First-principles data

compound  system  method  remark  net spin moment (charge state +1) [μB]  length of the H atom's shortest bond, to C (charge state +1) [Å]  intrinsic atomic orbital (IAO) charge of the H atom (charge state +1) [e]
near-interface H interstitial in nitrided SiO2/4H-SiC on the polar faces  2.1 Å into the 4H-SiC from interface 2, the C face, (000-1), of 4H-SiC against nitrided SiO2, bonded to 1 C at charge +1, bonded to 1 C at charge -1  hybrid DFT (HSE06)  one site in one model  0.00  1.089  0.12